formula; symmetry; functional; result
C₄S₃Cl₄; P1̄, #2; r²SCAN + SOC; "spin-splitting energy ΔE (VB) 0.00 meV; valence-band spin-splitting strength α_v 0.00 eV Å; spin-orbit-induced spin splitting in the conduction band 0.00 meV; conduction band spin splitting parameter α_c 0.00 eV Å"
osmium tetroxide (OsO₄); I4̄2m, #121; r²SCAN + SOC; "spin-splitting energy ΔE (VB) 6 meV; valence-band spin-splitting strength α_v 0.07 eV Å; spin-orbit-induced spin splitting in the conduction band 0.00 meV"
Sc₃SbO₇; Cmcm, #63; r²SCAN + SOC; "spin-splitting energy ΔE (VB) 0.00 meV; valence-band spin-splitting strength α_v 0.00 eV Å; spin-orbit-induced spin splitting in the conduction band 0.00 meV; conduction band spin splitting parameter α_c 0.00 eV Å"
Na₂BiAtO₆; P2₁/c, #14; r²SCAN + SOC; "spin-splitting energy ΔE (VB) 0.00 meV; valence-band spin-splitting strength α_v 0.00 eV Å; spin-orbit-induced spin splitting in the conduction band 0.00 meV; conduction band spin splitting parameter α_c 0.00 eV Å"